DFT results

Mg3 Pd3 Sb2 Sn1 [P3m1]; DFT (PBEsol); density ρ: 6.78 g/cm^3; DOS(EF): 0.38 per eV per atom
Ag3 Nb1 Se4 [I-43m]; r2SCAN+rVV10; density ρ: 7.09 g/cm^3; atomization energy per atom: 3.69 eV atom⁻¹
GaOBr [Pca21]; r2SCAN+rVV10; density ρ: 4.35 g/cm^3; E_compound − E_competing phases: 5 meV/atom; atomization energy per atom: 4.05 eV atom⁻¹
Al2 O3 [Pbcn]; r2SCAN meta-GGA; density ρ: 4.07 g/cm^3; E_compound − E_competing phases: 101 meV/atom; atomization energy per atom: 6.35 eV atom⁻¹ [lab value: Al2 O3 (phase not stated): density 4 g/cm³ (300 K), cohesive energy 3076 kJ/mol (298 K, enthalpy of atomisation at 298.15 K)]